First-principles data

r²SCAN predicts that La$_{3}$NNi (Pnma, #62) has a states at the Fermi level per eV per atom of its element (La 5d) of 0.85, a states at the Fermi level per eV per atom of its element (La 4f) of 0.066, a states at the Fermi level per eV per atom of its element (Ni 3d) of 0.34 and a states at the Fermi level per eV per atom of its element (N 2p) of 0.072.
r²SCAN predicts that Ac$_{5}$Am (Cmmm, #65) has a formation energy of -0.01 eV per atom.
r²SCAN predicts that Nb$_{12}$Sn$_{3}$Zn (Pmmm, #47) has an electrons per atom (filled shells, Nb 4d) of 4.3, a band centre from the Fermi level (filled shells, Nb 4d) of -1.82 eV, an electrons per atom (filled shells, Zn 3d) of 9.9, a band centre from the Fermi level (filled shells, Zn 3d) of -6.94 eV, an electrons per atom (filled shells, Sn 5s) of 1.2 and a band centre from the Fermi level (filled shells, Sn 5s) of -8.40 eV.
r²SCAN gives Y5Rh4Pd (P4/mmm) an electrons per atom (filled shells, Y 4d) of 2.0, a band centre from the Fermi level (filled shells, Y 4d) of -2.55 eV, an electrons per atom (filled shells, Rh 4d) of 8.4, a band centre from the Fermi level (filled shells, Rh 4d) of -2.48 eV, an electrons per atom (filled shells, Pd 4d) of 9.3 and a band centre from the Fermi level (filled shells, Pd 4d) of -3.45 eV.
r²SCAN predicts that Cu$_{5}$GeZn$_{2}$ (I4/mmm, #139) has a reflectance (450 nm) of 52 %, a reflectance (550 nm) of 70 %, a reflectance (633 nm) of 72 % and a reflectance (650 nm) of 72 %.
r²SCAN predicts that STa$_{6}$ (C2/c, #15) has an interband ε2 (0.5 eV) of 79, an interband ε2 (0.75 eV) of 54, an interband ε2 (1 eV) of 42, an interband ε2 (1.25 eV) of 36, an interband ε2 (1.5 eV) of 31 and an interband ε2 (2 eV) of 27.
r²SCAN gives Fe$_{5}$PtTi$_{6}$ (Cmmm, #65) a sizes of spin moments (with spin-orbit coupling, Ti) of 0.71 μB and a net spin moment (with spin-orbit coupling) of 2.02 μB per formula unit.
r²SCAN shifted to the HSE06 gap gives Ga$_{2}$O$_{18}$Se$_{6}$Zn$_{3}$ (P2$_{1}$/c, #14) a refractive index at 589 nm (at 38° from c) of 1.85, a refractive index at 589 nm (along b) of 1.90 and a refractive index at 589 nm (at 32° from a) of 1.94.
r²SCAN predicts that Ag$_{5}$La$_{2}$Zn$_{5}$ (Pmmm, #47) has a resistivity times mean free path along worst axis of 23.5 ×10⁻¹⁶ Ω m².
r²SCAN gives Sr2RhPtAl4 (Amm2) a reflectance (450 nm) of 37 %, a reflectance (550 nm) of 49 %, a reflectance (633 nm) of 59 % and a reflectance (650 nm) of 60 %.
r²SCAN+rVV10 predicts that Sb$_{2}$Te$_{6}$Tl$_{3}$Y (C2/m, #12) has a field gradient Vzz (Y) of 1.21 ×10²¹ V/m², a field gradient's asymmetry (Y) of 0.52, a field gradient Vzz (Sb) of -2.45 ×10²¹ V/m², a field gradient's asymmetry (Sb) of 0.15, a quadrupole coupling size (Sb) of 32.1 MHz and a highest NQR line (Sb) of 9.60 MHz.
r²SCAN+rVV10 gives Cl$_{4}$CuLi (P2$_{1}$/c, #14) a volume of 20.3 Å³ per atom.